formula & method & shortest bond from adsorbate Br to surface Hf [Å] & shortest bond from adsorbate Si to surface Hf [Å] & shortest bond from adsorbate I to surface Hf [Å] & longest Br-Si bond length within the adsorbate [Å] & Si-I bond length within the adsorbate [Å] \\
\hline
SiBr2I adsorbed on Si-terminated HfSi(210) (axes b < c < a) & rev-vdW-DF2 & 2.74 & 2.63 & 2.99 & 2.50 & 2.75 \\